Simulation summary

Al diffusion along the Σ19 (116)[1-10] symmetric tilt grain boundary in bcc Mo / PBEsol (remark: the same calculation in r2SCAN missed its lab check; may depend on the cell's width; a lower path may exist) / vacancy-mediated migration barrier of substitutional Al on Mo sites along [33-1], as an Al–vacancy pair: 2.55 eV